First-principles data

HSE06 run on baddeleyite-type hafnium oxide, N_O-V_O associate, on the O site with 4 Hf neighbours at a mean 2.20 Å and the O site with 4 Hf neighbours at a mean 2.20 Å, net spin 0 μB at charge -1 and 1 μB at charge -2, in a metastable form at charge -2 (remark: the pair isn't bound at some charges; such values missed their lab check) finished: E(q = -1, R_eq of q = -2) − E(q = -1, R_eq of q = -1) = 0.77 eV, S_HR in charge state -1, from the geometry of charge state -2 = 20, 1D effective phonon energy ħΩ, charge -1, -1/-2 CCD = 29 meV, 1D effective phonon energy ħΩ, charge -2, -1/-2 CCD = 28 meV
(RPA+rSE)@PBEsol//r2SCAN+rVV10 run on partially F-substituted Si(100)-(2×1):Br (one Br per dimer atom, 0.8 Br nm⁻² exchanged for F), reaction Br(surface) + HF(g) → F(surface) + HBr(g), 1.18 nm² cell (remark: r2SCAN+rVV10 missed its lab check on metals) finished: mean reaction energy between zero coverage and this coverage = -0.21 eV
LAK on r2SCAN geometries run on amorphous In-Ga oxide (In:Ga = 1:5), Ga atom (bonded to 5 O; 3.57 Å from the defect) at interstitial H (charge -1; as H on metal; nearest metals Ga at 1.5 Å, Ga at 2.7 Å, Ga at 2.8 Å, Ga at 2.9 Å and Ga at 3.1 Å) (remark: such values missed their lab check; a learned potential made the glass; usually not the lowest form at this charge) finished: ⁷¹Ga quadrupole coupling constant (C_Q) = 19.9 MHz
PBEsol run on amorphous SiO2 with 4.1 OH/nm², band of the bend of OH bonded to Si (mixed with the motion of the slab's own bonds; Si-O stretch of OH bonded to Si; the 2nd highest in wavenumber of 3 such; one mode per cell) at the reacting site before the step O-H* + Hf(NEtMe)4 → O-Hf(NEtMe)3* + HNEtMe, 1.5 nm² cell (remark: such values missed their lab check in r2SCAN+rVV10; one small patch, and a learned potential made the glass; less sure, as it couples to atoms that were held) finished: wave number (harmonic) = 853 cm⁻¹
rev-vdW-DF2 run on uncoated AlN(10-10) substrate, ordered monolayer of the carboxylic acid C12H24O2 (R-COOH → RCOO* + H*, R = undecyl, H* on a surface anion), 4.32 molecules per nm², 2 per cell (remark: this kind of calculation missed its lab check; such tilts were far too large) finished: average tail tilt angle from the surface normal = 35 °
optB88-vdW//rev-vdW-DF2 run on reaction AlH(Cp)* → AlH* + (Cp)* on Al/Ru-terminated RuAl(110) (remark: the same calculation in rev-vdW-DF2 missed its lab check; an adsorbate's ring lies on the surface, and has nearly left its metal) finished: barrier height from the adsorbed reactant to the transition state = 0.48 eV
LAK on r2SCAN geometries run on a-InGaZnO4 (cooling rate 270 K/ps), O atom (bonded to 1 In and 2 Ga; 3.00 Å from the defect) at interstitial H (charge +1; as a hydroxyl; nearest metals Ga at 2.4 Å, Zn at 2.5 Å, Ga at 3.2 Å, Ga at 3.3 Å and In at 3.4 Å) (remark: such values missed their lab check; a learned potential made the glass) finished: C_Q(¹⁷O) = 5.23 MHz
PBE0-D3(BJ)/SMD//B3LYP-D4 run on OH⁻ attack on the Si-Si bond of SiF3-SiH2BH3⁻ in water (cluster model of B-doped silicon), 3 further explicit waters, etchant at 1 mol/L, associative path (remark: this method missed its lab check; the change with temperature is unreliable; continuum solvation is poor at so high a charge) finished: log10 k (Eyring, per bond, k in s⁻¹, 80 °C, 1 M etchant) = -4.6
LDA on r2SCAN+rVV10 geometries run on substrate-free HfO2 film with a thickness of 6 cation layers, cut parallel to the (111) plane of the polar Pca21 crystal, polar axis c, 1×2 cell, with 2 × (OH⁻ added on the positive face and H⁺ added on the negative face), doped with 2 Al for Hf and 1 O vacancy per 90 Å² cell, dopants in the outermost cation layer at the polarization's negative face (remark: not checked against measurements; includes a lasting rearrangement of the host) finished: dissolution energy of α-Al₂O₃ in the host, with monoclinic HfO2 expelled = 0.561 eV per Al
r²SCAN run on hexagonal lanthanum oxide, Al_La-V_O associate, charge +2, on the O site with 6 La at 2.73 Å and the O site with 4 La at 2.37 to 2.45 Å (remark: such values missed their lab check) finished: initial-state shift in O 1s core-electron binding energy (ΔCEBE) from its perfect-crystal value, for a single atom 1.5 Å from the defect center = 0.17 eV, initial-state shift in O 1s core-electron binding energy (ΔCEBE) from its perfect-crystal value, for a single atom 2.4 Å from the defect center = 0.26 eV, initial-state shift in O 1s core-electron binding energy (ΔCEBE) from its perfect-crystal value, for a single atom 3.2 Å from the defect center = 0.27 eV, initial-state shift in O 1s core-electron binding energy (ΔCEBE) from its perfect-crystal value, for a single atom 3.8 Å from the defect center = 0.23 eV, initial-state shift in O 1s core-electron binding energy (ΔCEBE) from its perfect-crystal value, for a single atom 4.3 Å from the defect center = 0.37 eV, initial-state shift in O 1s core-electron binding energy (ΔCEBE) from its perfect-crystal value, for a single atom 4.7 Å from the defect center = 0.26 eV
r2SCAN with semicore states run on amorphous phase of In-Ga-Zn-O with 2:1:3 cation stoichiometry, O atom (bonded to 2 In and 2 Zn at 1.95 to 2.25 Å), defect-free, quenched sample 4 (remark: such values missed their lab check; a learned potential made the glass) finished: C_Q(¹⁷O) = 1.57 MHz
r2SCAN-D4//ωB97X-D3(BJ) run on gas-phase reaction of TiF4 with CH3C(O)OH to form Ti(CH3C(O)O)F3 by proton transfer and HF elimination (remark: the same calculation in ωB97M-V missed its lab check on transition metals' reaction enthalpies) finished: molar reaction enthalpy Δ_rH at T = 298 K = 23.8 kJ/mol
r2SCAN+rVV10 run on β-Si3N4(0001) functionalized with OH at 6.0/nm² and NH at 6.0/nm², band of the torsion of CH3 bonded to N (mixed with the skeletal bend at Hf bonded to three N and O; 3 modes per cell) at the reacting site after the step O-H* + Hf(NMe2)4 → O-Hf(NMe2)3* + HNMe2, 1.5 nm² cell (remark: the product may have lower forms; less sure, as it couples to atoms that were held) finished: fraction of the band's vibrational character from the assigned motion = 45 %
PW6B95-D3(BJ)//ωB97X-D3(BJ) run on vapor-phase conversion of Pt(CH3)2(CO) into PtH(CH3)2I(CO) via HI oxidative addition (remark: the same calculation in ωB97M-V missed its lab check on transition metals' reaction enthalpies; a species has a lower, rearranged form) finished: molar reaction enthalpy Δ_rH at T = 298 K = -71.4 kJ/mol
HSE06 run on As dangling bond (backed by two Ga and one As) with Se in place of the As near the interface of Al2O3 on As-terminated GaAs(001), 1.2 Å into the GaAs from interface 2, the lower As-terminated (001) face of GaAs against Al2O3 (remark: one site in one model) finished: net spin magnetic moment in charge state -2 = 0.00 μ_B, closest-neighbor bond length of the Se atom, to Ga, charge state -2 = 2.422 angstrom, atomic charge of Se in the intrinsic atomic orbital basis, charge state -2 = -0.23 e
r2SCAN ΔSCF on r2SCAN+rVV10 geometries run on clean (100) surface of germanium with p(2×2) ordering of buckled dimers, N atom (in C2H6N; bonded to 2 C, and to Ge of the surface) of the adsorbed product of the step Ti(NMe2)4 → Ti(NMe2)3* + NMe2*, coverage 0.78 per nm² (remark: its lab check passed, but had no case like this; the product may have lower forms) finished: binding energy E_b of the nitrogen 1s level with respect to the vacuum level of the surface without adsorbates (calibrated to one measured line) = 402.58 eV
binary-encounter-Bethe (BEB) theory on Hartree-Fock orbitals with an ωB97M-V threshold run on gaseous TaCl3(OiPr)2, name: trichlorodiisopropoxotantalum (remark: not checked against measurements) finished: electron collisional ionisation rate coefficient in a Maxwellian plasma with kT_e = 2 eV = 3.6e-16 m³/s, electron collisional ionisation rate coefficient in a Maxwellian plasma with kT_e = 3 eV = 3.9e-15 m³/s, electron collisional ionisation rate coefficient in a Maxwellian plasma with kT_e = 5 eV = 3.1e-14 m³/s, electron collisional ionisation rate coefficient in a Maxwellian plasma with kT_e = 10 eV = 1.9e-13 m³/s
HSE06 run on Al_Ga + F near the interface of amorphous HfO2 on amorphous InGaZnO4, 2.9 Å into the amorphous InGaZnO4 from interface 1 (remark: one site in one model; a metastable level; its depth differs with its charge; this method missed its lab check) finished: thermodynamic charge-state transition energy (0/-1) measured from the valence band top of amorphous InGaZnO4 = 0.98 eV
PW6B95-D3(BJ)//ωB97X-D3(BJ) run on entrance-channel complex of the gas-phase Ta(CH3O)3(NH2)2 + NH3 → Ta(CH3O)2(NH2)3 + CH3OH protolysis, singlet (remark: not checked against measurements) finished: ΔH(298 K) relative to separated reactants = -34.5 kJ/mol
HSE06 run on corundum (alumina), Pt_i defect, net spin 1 μB at charge +3 and 0 μB at charge +2 (remark: the same atoms are lower as another defect) finished: configuration-coordinate difference ΔQ between the q = +3 and q = +2 equilibrium geometries = 2.02 amu^½ Å, largest shift in atomic position between the relaxed +3 and +2 charge states = 0.20 angstrom
r2SCAN on HSE06 geometries run on hafnon (hafnium silicate), Zn_Hf defect, charge -1, spin 1/2, about Cs symmetry, nucleus: O with 1 Si at 1.63 Å and 2 Hf at 2.12 to 2.30 Å, 2.64 Å from the atom with the most spin, mean of 2 alike (remark: this charge is never the stable one; in a test radical the isotropic part was over 25% off the all-electron value) finished: isotropic part of the ¹⁷O hyperfine tensor = -8.00 MHz, ¹⁷O anisotropic HFCC A_aniso (A∥ = A_iso + 2A_aniso) = -9.02 MHz
r2SCAN+rVV10 run on Ga2O3 in the amorphous state, reaction Ga-O + H2S → Ga-SH + H-O of one molecule with one Ga-O bond, at one 2.01 Å bond picked as typical, with the attacked Ga bonded to 6 O, and the leaving O to 3 Ga at angles of 107° and 131° to the bond, with the molecule beside it, before it reacts (remark: a learned potential made the glass; other bonds change too) finished: Ga–O distance (attacked atom to leaving atom) = 3.76 angstrom, r(Ga_attacked–S_molecule) = 2.61 angstrom, separation of the migrating hydrogen from the molecule-derived sulfur = 1.34 angstrom, interatomic distance between the departing O and the migrating H = 2.55 angstrom
ωB97X-D3(BJ) run on gaseous triplet CuH(hfac)(NH2), hfac: hexafluoroacetylacetonate (remark: a species has a lower, rearranged form; a species is a high-lying triplet, not what would really form) finished: dipole moment = 5.14 D
r²SCAN run on Ga on Si's site near the interface of Si3N4 on the polar faces of GaN, 5.0 Å into the amorphous Si3N4 from interface 2, the N face, (000-1), of GaN against Si3N4, at a site bonded to 4 N (remark: one site in one model; involves a charge at which the stack's own anions bond to each other; the same calculation in HSE06 missed its lab check) finished: (+1/0) charge transition level above the VBM of GaN = 1.17 eV
B3LYP-D4/C-PCM run on intermediate in the aqueous cleavage of the Sn-N bond of SnF3-NHSn(OH)3 (a cluster model of the oxidised surface of a nitride of Sn) by F⁻, 3 further explicit waters, etchant at 1 mol/L, a path on which the metal first binds the new group; at this point: with the bond whole and a new group other than water on the metal finished: length of the Sn–N bond to the leaving group = 2.173 angstrom, length of the new Sn-O bond = 2.053 angstrom, entering group–reaction centre–leaving group bond angle = 93 °
ωB97X-D3(BJ) run on RC for the gas-phase protolysis NiCl2 + (CH3)3CNH2 → Ni((CH3)3CNH)Cl + HCl, triplet finished: Ni–Cl distance (bond broken in the reaction) = 2.15 angstrom, nickel-chlorine bond order from Mayer analysis for the bond that the reaction breaks = 0.94, H–N distance (bond broken in the reaction) = 1.02 angstrom, hydrogen-nitrogen bond order from Mayer analysis for the bond that the reaction breaks = 0.96, separation of the nickel and nitrogen atoms between which the reaction forms a bond = 2.03 angstrom, Mayer bond order of the Ni–N bond formed in the reaction = 0.50
harmonic transition-state theory on r2SCAN+rVV10//rev-vdW-DF2 run on H loss from SiH4* to give SiH3* and H* on the Si-terminated (112) facet of tetragonal-phase MoSi2 already carrying 16.9 F adatoms per nm², 1.24 nm² cell (remark: the same calculation in rev-vdW-DF2 missed its lab check on clean surfaces' barriers; the surface itself rearranges; the layer has a lower arrangement that the search missed; the layer rearranges into a higher form than its reference, and a lower one may exist; may include a further rebuilding of the surface) finished: log10 of the rate constant of the forward reaction in s⁻¹ at 200 °C = -6.0, log10 of the rate constant of the forward reaction in s⁻¹ at 300 °C = -3.1, log10 of the rate constant of the forward reaction in s⁻¹ at 400 °C = -1.0
rev-vdW-DF2 on r2SCAN+rVV10 geometries run on amorphous SiOₓ with x = 1.5 (modelled as Si44O66), one triplet O2 molecule, at one cell's lowest site, centred 2.99 Å from the nearest atom of the undisturbed glass, closest contact O to O 2.99 Å (remark: not checked against measurements; the glass is a bond-switching model; the search can miss sites where the gas takes an electron or reacts) finished: incorporation energy E_inc (free-gas reference, negative means bound) = -0.23 eV
LAK on r2SCAN geometries run on amorphous gallium zinc oxide with an atomic Ga:Zn ratio of 2:1, Ga atom (bonded to 5 O at 1.86 to 1.97 Å), defect-free, quenched sample 6 (remark: such values missed their lab check; a learned potential made the glass) finished: ⁷¹Ga quadrupole coupling constant (C_Q) = -4.5 MHz
ωB97M-V//ωB97X-D3(BJ) run on gas-phase abstraction MoH2(EtCp)2 + CH3 → MoH(EtCp)2 + CH4 (remark: this method missed its lab check on activation energies) finished: ΔH‡(298 K) relative to separated reactants on the doublet surface = 3.6 kJ/mol
RPBE//rev-vdW-DF2 run on SiH3Cl adsorbed on Si-terminated IrSi(011) (axes b < a < c) carrying 7.6 preadsorbed Si per nm², 1.57 nm² cell (remark: the same calculation in rev-vdW-DF2 missed its lab check on clean surfaces; an adsorbed state may be short-lived) finished: change in E_ads with respect to the pristine surface (positive = less strongly bound) = 0.02 eV
HSE06 ΔSCF on HSE06+D3(BJ) geometries run on a-HfO2/ML-WS2, O atom (bonded to 2 Hf at 1.97 to 1.98 Å with an angle of 102°; 0.0 Å from the defect's centre; 1.2 Å into the amorphous HfO2 from the interface) at an O dangling bond (backed by two Hf) (charge -1; 1.2 Å into the amorphous HfO2 from the interface) in a stack (remark: atoms' shifts narrowly missed their lab check; one small model of the interface) finished: O 1s core-level shift (CLS) referenced to the same atom in the defect-free cell = -2.70 eV